Calculated properties

compound	symmetry	case	functional	result
TiAsCl	P3m1, #156	-	PET-MAD-S 1.6+D3(BJ) (machine-learned potential)	ΔEf -1.13 eV per atom
Zn6P3Br2Cl	P31m	-	r2SCAN+D4+SOC	ΔEf -0.55 eV per atom
Sn3H	-	sheet, with Br for the outermost H	RPBE	vacuum work function 5.72 eV
monoclinic hafnia	P21/c, #14	(010) slab, d_slab = 7.7 Å	PBEsol	ionization energy 3.61 eV